r²SCAN run on SrNbB4 (P6/mmm, No. 191) finished: density of electronic states g(E) within roughly 0.2 eV on either side of the Fermi level = 0.293 states/eV per atom, GH = 172.1 GPa, Hill Young's modulus EH = 391.4 GPa, c11 = 453.4 GPa, c12 = 46.58 GPa, c13 = 65.66 GPa
PBEsol run on AgSb2PSe2 (I-4m2, No. 119) (remark: doubtful: it relaxed to a cell whose proportions differ from the given one's by over 8%) finished: density of electronic states g(E) within roughly 0.2 eV on either side of the Fermi level = 0.396 states/eV per atom